formula & space group & method & result \\
\hline
Ca1 Pb2 Sb2 & R$\bar{3}$m & r2SCAN+rVV10 & formation energy from the elements -0.50 eV per atom \\
Fe4 Lu1 P4 Th1 & P4/mmm & r2SCAN & total magnetic moment per atom 0.00 Bohr magnetons per atom \\